When In3B2NP4 (space group R3m) is calculated with HSE06 hybrid DFT, the calculated electronic band gap is 0.00 eV.